| Compound | Space group | Theory | Real permittivity ε′ at 633 nm | Imaginary part of the dielectric constant at a wavelength of 633 nm |
|---|---|---|---|---|
| orthorhombic Ba₃Ga₂GeSn | No. 44 | r²SCAN | 8.9 | 15 |
| monoclinic CeLa₂N₄Y | No. 10 | r²SCAN | 6.4 | 2.1 |
| orthorhombic Al₃Si₄Sr₂ | No. 64 | r²SCAN | 1.1 | 32 |
| monoclinic As₂Ca₂Rh | No. 12 | r²SCAN | 2.3 | 9.9 |
| tetragonal Au₄Mg₂YZr | No. 123 | r²SCAN | -4.6 | 9.2 |
| tetragonal Ba₃Ge₁₆Rh₄ | No. 139 | r²SCAN | 1.7 | 23 |
| hexagonal Mg₆RuTe₂ | No. 189 | r²SCAN | 15 | 16 |
| Sr2ZnAl | R3m | r²SCAN+rVV10 | -8.7 | 8.6 |